Computed values

We ran HSE06 on r2SCAN geometries on an O atom (bonded to 2 In and 2 Ga at 1.89 to 2.63 Å) in amorphous InGaZnO4 of low density (5.24 g/cm³) (defect-free, quenched sample 4) (remark: such values missed their lab check; a learned potential made the glass) and found that its quadrupole coupling C_Q of ¹⁷O is 2.66 MHz.